First-principles data

[r²SCAN ΔSCF on r²SCAN+rVV10 geometries] bare NiSi(010), in the setting Pnma, whose b is the shortest axis, N atom (bonded to 2 C and Sn, and to Ni of the surface; one of 2 alike) of intact adsorbed Sn(NMe2)4, coverage 0.44 per nm² (remark: its lab check passed, but had no case like this; the thin slab distorts; the surface is metastable, as it has a lower form; at best metastable, as a reacted form is lower): E_B(N 1s) (E_F = 0, calibrated to one experimental line) = 397.25 eV
[r²SCAN+rVV10] hydroxylated alpha-Al2O3 (0001) carrying 15.3 × 10¹⁴ bridging OH/cm², band of the O-H stretch of OH bonded to two Al (one mode per cell) at the reacting site after the step O-H* + Ru(EtCp)2 → O-Ru(EtCp)* + EtCpH, cell area 1.4 nm² (remark: not checked against measurements; the product may have lower forms): infrared intensity per cell for polarization perpendicular to the surface = 6.3 km/mol
[r²SCAN+rVV10//rev-vdW-DF2] reaction Ru(chd)(CO)3* → Ru(cyclo[CH2CHCHCHCHCH])(CO)3* + H* on Ru(10-15) precovered with 11.8 H per nm², 1.69 nm² cell, chd: 1,3-cyclohexadiene (remark: the same calculation in rev-vdW-DF2 missed its lab check on clean surfaces' barriers): E_TS − E(gas-phase reactant) = -2.22 eV
[HSE06 on r²SCAN geometries] amorphous indium gallium zinc oxide with an atomic ratio of In:Ga:Zn = 1:3:2, O atom (bonded to 2 Ga and 2 Zn; 3.99 Å from the defect) at interstitial H (charge +1; as a hydroxyl; nearest metals Zn at 2.3 Å, Ga at 2.3 Å, Zn at 2.8 Å, Ga at 2.9 Å and Ga at 3.0 Å) (remark: such values missed their lab check; a learned potential made the glass; includes a lasting rearrangement of the glass; the sign means little, as η is near 1): nuclear quadrupole coupling constant C_Q of ¹⁷O = 3.37 MHz
[binary-encounter-Bethe (BEB) theory on G0W0 levels//ωB97X-D3(BJ)] gaseous AlHMe2, name: hydridodimethylaluminium (DMAH) (remark: not checked against measurements): electron energy E_max at peak ionization cross section = 64 eV
[HISS] wurtzite ZnO in P63mc, Au on Zn's site, net spin 1 μB at charge 0 and 0 μB at charge -1 (remark: such values missed their lab check): reorganisation energy λ for q = 0, starting at the q = -1 equilibrium geometry = 0.99 eV, Huang–Rhys factor S for relaxation in charge state 0 from the geometry of charge state -1 = 37, 1D effective phonon energy ħΩ, charge 0, 0/-1 CCD = 23 meV, reorganisation energy λ for q = -1, starting at the q = 0 equilibrium geometry = 1.10 eV, Huang–Rhys factor S for relaxation in charge state -1 from the geometry of charge state 0 = 55, 1D effective phonon energy ħΩ, charge -1, 0/-1 CCD = 17 meV
[HSE06+D3(BJ)] S replacing O near the interface of amorphous HfO2 on a single MoS2 layer, interface 2, depth 1.4 Å into a-HfO2, 4 hafnium neighbors (remark: one site in one model; includes a wider rearrangement of the stack; not converged with the cell's size; this method missed its lab check): ε(+2/0) − E_VBM (monolayer MoS2) = 1.53 eV, ε(+2/0) below the CBM of monolayer MoS2 = 0.59 eV, trap energy E_T − E_V for the +2/0 transition, with respect to the a-HfO2 valence band = 2.44 eV, CTL (+2/0) depth below the a-HfO2 CBM = 3.12 eV
[r²SCAN+rVV10] a-SiBCN containing 8 at.% H (Si28B24N54C8H10 cell), reaction Si-C + CH3OH → Si-OCH3 + H-C of one molecule with one Si-C bond, at one 1.82 Å bond picked for a low transition state, with the attacked Si bonded to 3 N and 1 C, and the leaving C to 1 B and 2 Si at angles of 106° and 133° to the bond, with the molecule beside it, before it reacts (remark: the glass is a bond-switching model; other bonds change too): distance between the attacked Si and the leaving C = 1.82 Å, distance from the molecule-derived O to the attacked Si site = 3.66 Å, O(molecule)–H(transferred) distance = 0.98 Å, distance d(C–H) between the leaving and transferred atoms = 2.82 Å
[harmonic transition-state theory on RPBE//rev-vdW-DF2] reaction Rh(acac)(cod)* → Rh(CH3C(O)CHC(CH2)O)(cod)* + H* on Rh(211) precovered with 11.2 B per nm², 1.78 nm² cell, acac: acetylacetonate, cod: 1,5-cyclooctadiene (remark: the surface itself rearranges; may be too fast, as any rise to the separated fragments isn't counted; the reactant is unbound in this method, so this means little): log10 of the rate constant of the forward reaction in s⁻¹ at 200 °C = 7.2, log10 of the rate constant of the forward reaction in s⁻¹ at 300 °C = 8.1, log10 of the rate constant of the forward reaction in s⁻¹ at 400 °C = 8.8
[binary-encounter-Bethe (BEB) theory on G0W0 levels//ωB97X-D3(BJ)] gaseous IrCp(C2Me2), name: (2-butyne)(cyclopentadienyl)iridium (remark: not checked against measurements): Maxwellian EII rate coefficient at kT_e = 2 eV = 2e-15 m³/s, Maxwellian EII rate coefficient at kT_e = 3 eV = 1.2e-14 m³/s, Maxwellian EII rate coefficient at kT_e = 5 eV = 5.8e-14 m³/s, Maxwellian EII rate coefficient at kT_e = 10 eV = 2.5e-13 m³/s
[r²SCAN ΔSCF on HSE06 geometries] SiO2 on the {0001} faces of 4H-SiC (structural model 4), C atom (bonded to 1 F at 1.39 Å and 3 C at 1.55 to 1.64 Å; bonded to the added F; 1.0 Å into the 4H-SiC from the interface at the Si face (0001) of 4H-SiC) at a regular C-C bond with added 2 F (charge 0; 0.4 Å into the 4H-SiC from the interface at the Si face (0001) of 4H-SiC) in a stack (remark: atoms' shifts narrowly missed their lab check; one small model of the interface; a bond of the stack has broken; the named bond stays whole, and another breaks): XPS binding-energy shift of C 1s from the same atom's defect-free value = 1.84 eV
[RPBE//r²SCAN+rVV10] fluorine-terminated m-ZrO2(-111) with a F surface density of 18.0 nm⁻², reaction Zr(CH3COO)4* → Zr vacancy + Zr(CH3COO)4(g) at a top Zr atom (originally bonded to 6 F; already out on the surface, 6.4 Å from its lattice site), on a reconstructed surface, cell area 1.33 nm² (remark: not checked against measurements; includes a rearrangement of the surface; the surface has many rebuilt forms, and lower ones may exist; the surface is metastable, as it has a lower form): ΔE_des of the etch product = 0.53 eV
[hybrid DFT (HSE06)] aluminum nitride, oxygen substituting for nitrogen paired with silicon substituting for aluminum, charge -1, spin 1/2, about Cs symmetry, nucleus: Al with 4 N at 1.86 to 1.89 Å, 3.04 Å from the atom with the most spin, mean of 2 alike (remark: the isotropic part lacks core polarization): ²⁷Al principal hyperfine constant A_ii (smallest in magnitude) = 23.2 MHz, intermediate-magnitude principal value of the ²⁷Al hyperfine tensor = 23.5 MHz, largest-magnitude principal value of the ²⁷Al hyperfine tensor = 26.3 MHz
[LAK on r²SCAN geometries] P-doped Si3Ge (P-4m2, 1.04% of Si sites substituted, 3.8×10²⁰ cm⁻³), ordered alloy, neutral dopant array, 4 Si nearest neighbours, unrelaxed cell (undoped r2SCAN lattice), site symmetry -42m, SOC off (remark: not checked against measurements; another form is close in energy, and other methods may prefer it): scattering potential of the dopant for conduction electrons (product of cell volume and r.m.s. matrix element, wave vector change 0.57 Å⁻¹, 0.21 eV from the band edge) = 22 eV Å³
[r²SCAN-D4//ωB97X-D3(BJ)] the gas-phase protolysis WCl4F + HF → WCl3F2 + HCl (remark: the same calculation in ωB97M-V missed its lab check on transition metals' reaction enthalpies; strong spin-orbit coupling is left out): enthalpy change of the reaction at 298 K = -19.2 kJ/mol
[DD-PBE0 on HSE06 geometries] gallium arsenide, boron substituting for gallium paired with a gallium-site vacancy, charge 0, spin 3/2, about Cs symmetry, nucleus: B with 4 As at 2.13 to 2.16 Å, part of the defect, 2.13 Å from the atom with the most spin (remark: the ground state is unsure): isotropic ¹¹B hyperfine coupling constant = -1.32 MHz, b(¹¹B) (A∥ = a + 2b) = 0.51 MHz, boron-11 quadrupole coupling constant (QCC) = -0.19 MHz, site spin magnetisation (Voronoi-cell integration) = 0.018 electrons
[r²SCAN+rVV10] unpassivated W(110) surface, reaction InMe3 → InMe2* + Me* (dissociative adsorption), 1.13 nm² surface cell (remark: not checked against measurements; other bonds change too): reaction energy ΔE, separated reactants → product = -4.18 eV
[r²SCAN+rVV10] β-Si3N4(0001) surface with 6.0 NH2/nm² and 6.0 NH/nm², reaction Co(CO)3(NO) → Co(CO)2(NO)* + CO (neutral ligand's displacement), 1.50 nm² surface cell (remark: not checked against measurements; a higher saddle may lie on the way): forward reaction barrier from the adsorbed state = 1.10 eV, transition state energy with respect to the isolated reactants = 0.67 eV, energy barrier of the reverse surface reaction, from adsorbed products = 0.63 eV, overall reaction barrier, maximum energy rise from any state to a subsequent state, including product desorption = 1.10 eV
[DFT (r2SCAN)] zinc-blende InP in F-43m, O on P's site next to O on P's site, charge +2, C2v symmetry, local vibrational mode: the 6th highest of 6, shared by the defect's O and O, in a phonon gap (remark: the structure may be metastable in r2SCAN): mode kinetic energy fraction on the second of the defect's two O atoms = 0.35, fractional contribution of one of the defect's two oxygen atoms to the kinetic energy of the mode = 0.35, fraction of the mode's kinetic energy on one In atom 2.19 Å from the defect O atom = 0.13, proportion of the vibrational mode's kinetic energy carried by an In neighbour 2.22 Å away from the O of the defect (greatest share of 4 such neighbours) = 0.03, kinetic energy distribution (KED) fraction for the 2nd most contributing of 4 In atoms located 2.22 Å from the defect O = 0.03, fractional contribution to the mode's kinetic energy from the 3rd largest contributor of 4 indium atoms 2.22 Å from the defect's oxygen = 0.03
[RPBE on r²SCAN+rVV10 geometries] shorted capacitor of monoclinic (P21/c) HfO2 (001) between RuAl(110) electrodes, 8 cation planes thick, clamped to the polar phase's lattice, twofold axis a along the polar phase's long axis, CsCl-type RuAl strained to fit the film, abrupt single-domain model (remark: the same calculation in HSE06 missed its lab check): Φ_Bn averaged over both interfaces = 1.42 eV, mean Schottky barrier for holes at the two interfaces = 2.83 eV
[ωB97X-D3(BJ)] the transition state of the gas-phase protolysis Pt(OH)F5 + H2O → Pt(OH)2F4 + HF, triplet path, step 1 of 2: abs(ν_imag) = 86 cm-1, overall charge on the first reactant's atoms by Hirshfeld (stockholder) partitioning = -0.19 e, spin density summed over the first reactant's atoms = 1.00
[DFT (r2SCAN)] cubic magnesium oxide in Fm-3m, #225, cleavage fracture on (111) planes, cleavage between adjacent O and Mg planes spaced 1.21 Å apart: largest magnetic moment on any atom after rigid separation by 1.4 Å = 0.26 Bohr magnetons, largest magnetic moment on any atom after rigid separation by 1.9 Å = 0.58 Bohr magnetons, largest magnetic moment on any atom after rigid separation by 2.6 Å = 0.73 Bohr magnetons, largest magnetic moment on any atom after rigid separation by 3.6 Å = 0.79 Bohr magnetons
[LC-ωPBE-D3(BJ)/SMD//B3LYP-D4] Ti-N bond breaking by aqueous HF etchant on surface-oxidized Ti nitride (surface cluster model TiF3-NH2), 3 additional explicit H₂O, etchant at 1 mol L⁻¹, path starting with binding of the new group at the metal center (remark: this method missed its lab check; the change with temperature is unreliable; the metal has fewer neighbors than in many solids, so may react far more easily than its film; the metal may hold too few waters; ωB97M-V's barriers on metals are below measured ones): decadic logarithm of the Eyring–Polanyi rate per bond in s⁻¹ at 80 °C with etchant at 1 mol dm⁻³ = 3.5
[HSE06 on r²SCAN geometries] a-In-Ga-O (cation ratio In:Ga = 1:5), Ga atom (bonded to 4 O; 3.49 Å from the defect) at an O vacancy with one H 4.1 Å away (charge +1; as H on metal; the missing O was bonded to 3 Ga; the metals nearest to the vacant site are Ga at 2.2 Å, Ga at 2.6 Å, Ga at 2.9 Å, Ga at 3.1 Å and Ga at 3.1 Å) (remark: such values missed their lab check; a learned potential made the glass): nuclear quadrupole coupling constant C_Q of ⁷¹Ga = -19.8 MHz
[r²SCAN+rVV10] adsorbate-free AlAs(001)-c(4×4)β, reaction PH3(g) → PH2* + H* (dissociative adsorption) at the two atoms of one dimer (bare As and bare As), central dimer of the block, 1.28 nm² supercell (remark: other bonds change too): final length of the P-As bond formed in the reaction = 2.42 Å, final length of the H-As bond formed in the reaction = 1.52 Å
[DFT-LDA] noncentrosymmetric orthorhombic Pca2₁ polymorph of HfO2, coherent with the (101) plane of the polar phase at +3% biaxial strain, in its own most stable orientation (remark: not checked against measurements): energy above the polar Pca2_1 film = 0.0 meV per formula unit
[ωB97X-D3(BJ)] transition state for the gas-phase ligand-exchange reaction GeH4 + AlI3 → GeH3I + AlHI2, singlet reaction channel: Al-H distance (forming bond) = 1.64 Å, Mayer bond order of the developing aluminum–hydrogen bond = 0.55
[binary-encounter-Bethe (BEB) theory on Hartree-Fock orbitals with an ωB97M-V threshold] gaseous Y(NH2)(NMe2)2, name: amidobis(dimethylamido)yttrium (remark: not checked against measurements): electron-impact TICS at 50 eV = 21.7 Å², electron-impact TICS at 70 eV = 23.0 Å², electron-impact TICS at 100 eV = 22.4 Å², electron-impact TICS at 200 eV = 17.9 Å², electron-impact TICS at 500 eV = 10.5 Å², electron-impact TICS at 1000 eV = 6.36 Å²
[G0W0@ωB97X-D3(BJ)//ωB97X-D3(BJ)] gaseous WFCl2, name: dichlorofluorotungsten (remark: not checked against measurements): IE of occupied level 7, numbered from the top with degenerate levels merged = 13.6 eV, IE of occupied level 8, numbered from the top with degenerate levels merged = 14.4 eV, IE of occupied level 9, numbered from the top with degenerate levels merged = 15.3 eV, IE of occupied level 10, numbered from the top with degenerate levels merged = 15.7 eV, IE of occupied level 11, numbered from the top with degenerate levels merged = 16.0 eV, IE of occupied level 12, numbered from the top with degenerate levels merged = 16.5 eV
[harmonic transition-state theory on optB88-vdW//rev-vdW-DF2] the reaction (CH3)3CNH2* → (CH3)3CNH* + H* on Mo(110) precovered with 10.7 O per nm², 1.12 nm² cell (remark: the same calculation in rev-vdW-DF2 missed its lab check on clean surfaces' barriers; the layer has a lower arrangement that the search missed; the barrier may be too high, as the path starts above the reactants' lowest state; the layer rearranges into a higher form than its reference, and a lower one may exist; any barrier to entering the layer is left out; may be too fast, as any rise to the separated fragments isn't counted): log10 of the reactive uptake coefficient at 300 °C, excluding site blocking by the layer = -2.8
[r²SCAN+rVV10] a free-standing (011) film of 8 cation layers cut from polar orthorhombic (Pca21) ZrO2, polar axis c, with 1 NH3 taken up on each face per 38 Å² cell (remark: not checked against measurements; the bare film is only metastable; it may have no barrier to the lower form; sensitive to the arrangement of H; only metastable): ionisation energy minus that of the adsorbate-free film (taken from the bulk valence band edge, mean of both sides) = 0.36 eV
[RPBE on r²SCAN+rVV10 geometries] a shorted capacitor of polar (Pca21) ZrO2 (001) between Ti-ended TiN(111) electrodes, 8 cation planes thick, rock-salt TiN strained to fit the film, abrupt single-domain model, polarization counted from cubic fluorite, with 1/2 H added for each outermost cation at its top interface, polarized toward the top interface (remark: not checked against measurements; a band edge is near the Fermi level in r2SCAN+rVV10, so carriers may spill into the film in the reference capacitor; electrons in the film probably pin an interface's barrier in the reference capacitor): top-interface n-type SBH change from its stoichiometric value = 0.33 eV